DFT results

Crystal; System; Theory; Remark; Mean electronic polarisability at zero frequency [Å³]
gaseous Zr(OMe)4(PH3); name: tetramethoxo(phosphine)zirconium; ωB97M-V without VV10//ωB97X-D3(BJ); not checked against measurements; 21.3
gaseous PtHMe(cod); name: (1,5-cyclooctadiene)hydrido(methyl)platinum; ωB97M-V without VV10//ωB97X-D3(BJ); not checked against measurements; 20.7